Calculated properties

Formula	Space group	Case	Theory	Remark	Result
hexagonal ZrNiAl	P-62m, No. 189	-	LDA	-	D(E) averaged from about 0.2 eV below to about 0.2 eV above EF 0.528 states/eV per atom
rhombohedral PdNiSi4 (11-20) surface	R-3m, No. 166	5.9 Å film	PBE	doubtful	D(E) averaged from about 0.2 eV below to about 0.2 eV above EF 0.479 states/eV per atom
rhombohedral AlSb	R-3m, No. 166	2D form, 1 layer	PBE+D3(BJ)	-	D(E) averaged from about 0.2 eV below to about 0.2 eV above EF 0.475 states/eV per atom
cubic AgSe (1 1 0) surface	F-43m, No. 216	12.4 Å film	PBE	-	D(E) averaged from about 0.2 eV below to about 0.2 eV above EF 0.921 states/eV per atom
TiSi	Cmmm	-	PBE	-	D(E) averaged from about 0.2 eV below to about 0.2 eV above EF 0.562 states/eV per atom; Fermi velocity averaged over the Fermi surface 4.627 10⁵ m/s
Pt2GeSi	Pmn21	(100) surface, 7.3 Å film	rSCAN	-	D(E) averaged from about 0.2 eV below to about 0.2 eV above EF 0.405 states/eV per atom
fluorite-type CoSi2	Fm-3m	(111) surface, 15.3 Å film	PBEsol	-	D(E) averaged from about 0.2 eV below to about 0.2 eV above EF 0.457 states/eV per atom
NiAl2	Immm	-	PBE	-	D(E) averaged from about 0.2 eV below to about 0.2 eV above EF 0.267 states/eV per atom; Fermi velocity averaged over the Fermi surface 7.788 10⁵ m/s
tetragonal VS2 (1 0 0) surface	P42/mnm, No. 136	17.0 Å film	PBEsol	-	D(E) averaged from about 0.2 eV below to about 0.2 eV above EF 0.816 states/eV per atom
rhombohedral PtTe (10-11) surface	R-3m, No. 166	10.1 Å film	PBEsol	doubtful	D(E) averaged from about 0.2 eV below to about 0.2 eV above EF 0.526 states/eV per atom
monoclinic SbVS4	P2/m, No. 10	2D form, 1 layer	rVV10	doubtful	D(E) averaged from about 0.2 eV below to about 0.2 eV above EF 0.357 states/eV per atom
orthorhombic RuGeO4 (0 1 0) surface	Cmmm, No. 65	12.7 Å film	PBE	-	D(E) averaged from about 0.2 eV below to about 0.2 eV above EF 0.507 states/eV per atom
tetragonal SrCu2Sb2	P4/nmm, No. 129	-	r2SCAN+D4	-	D(E) averaged from about 0.2 eV below to about 0.2 eV above EF 0.296 states/eV per atom
tetragonal BaCu2PAs (1 0 0) surface	I4mm, No. 107	4.1 Å film	PBEsol	doubtful	D(E) averaged from about 0.2 eV below to about 0.2 eV above EF 0.350 states/eV per atom
tetragonal MnFe (1 1 0) surface	P4/mmm, No. 123	6.9 Å film	LDA	doubtful	D(E) averaged from about 0.2 eV below to about 0.2 eV above EF 1.673 states/eV per atom
ZrN	-	thin (10-10)-oriented layer, about 8 Å thick, with As for the outermost N	PBE	-	D(E) averaged from about 0.2 eV below to about 0.2 eV above EF 0.475 states/eV per atom
1T-NiTe2	P-3m1, No. 164	-	LDA	-	D(E) averaged from about 0.2 eV below to about 0.2 eV above EF 0.533 states/eV per atom; Fermi velocity averaged over the Fermi surface 6.095 10⁵ m/s
tetragonal TaNb2C3	I4/mmm, No. 139	-	SCAN	-	D(E) averaged from about 0.2 eV below to about 0.2 eV above EF 0.292 states/eV per atom
Sr2CuO2I2	I4/mmm	sheet, 2 layers	PBE+D3(BJ)	doubtful	D(E) averaged from about 0.2 eV below to about 0.2 eV above EF 0.145 states/eV per atom
orthorhombic PtPdGeSi (1 0 0) surface	Pmn21, No. 31	5.4 Å film	PBE	-	D(E) averaged from about 0.2 eV below to about 0.2 eV above EF 0.451 states/eV per atom
orthorhombic HfZr2CN2	Imm2, No. 44	-	PBE	-	D(E) averaged from about 0.2 eV below to about 0.2 eV above EF 0.286 states/eV per atom
trigonal Hf4Al2CN (11-20) surface	P-3m1, No. 164	8.0 Å film	PBE	-	D(E) averaged from about 0.2 eV below to about 0.2 eV above EF 0.592 states/eV per atom
SnSi	Pmma	(100) surface, 8.5 Å film, hydrogen-capped	PBE+D3(BJ)	-	D(E) averaged from about 0.2 eV below to about 0.2 eV above EF 0.044 states/eV per atom
GdRuPdSi2	I-4m2	(100) surface, 6.1 Å film	r2SCAN	doubtful	D(E) averaged from about 0.2 eV below to about 0.2 eV above EF 0.508 states/eV per atom; near-EF spin polarization 16.15 %
cubic AuSn2 (1 1 1) surface	Fm-3m, No. 225	11.6 Å film	WC	-	D(E) averaged from about 0.2 eV below to about 0.2 eV above EF 0.419 states/eV per atom
hexagonal MoSiC2 (11-20) surface	P63mc, No. 186	4.6 Å film	r2SCAN	-	D(E) averaged from about 0.2 eV below to about 0.2 eV above EF 0.310 states/eV per atom
MnPtSb	F-43m	(110) surface, 8.8 Å film	PBE	-	D(E) averaged from about 0.2 eV below to about 0.2 eV above EF 0.390 states/eV per atom; near-EF spin polarization 39.25 %; largest single-site spin moment (m_max) 3.901 Bohr magnetons
MnAlGe	-	(100) film, about 8 Å thick	r2SCAN	-	D(E) averaged from about 0.2 eV below to about 0.2 eV above EF 0.366 states/eV per atom; near-EF spin polarization -23.54 %; largest single-site spin moment (m_max) 3.248 Bohr magnetons
NiSi	-	thin (001)-oriented layer, about 11 Å thick	PBEsol	-	D(E) averaged from about 0.2 eV below to about 0.2 eV above EF 0.402 states/eV per atom
trigonal Ni2Ga3	P-3m1, No. 164	-	PBEsol	-	D(E) averaged from about 0.2 eV below to about 0.2 eV above EF 0.295 states/eV per atom
orthorhombic CoCuAl2	Pmn21, No. 31	-	PBE	-	D(E) averaged from about 0.2 eV below to about 0.2 eV above EF 0.465 states/eV per atom
beta-ZrSi	Cmcm	-	PBEsol	-	D(E) averaged from about 0.2 eV below to about 0.2 eV above EF 0.271 states/eV per atom; Fermi velocity averaged over the Fermi surface 4.778 10⁵ m/s